Simulation summary

Task: estimate the HSE result for SrC$_4$H$_4$O$_6$·H$_2$O in P2$_1$, #4.
Answer: calculated direct band gap 6.56 eV and calculated E$_g$^SOC 6.52 eV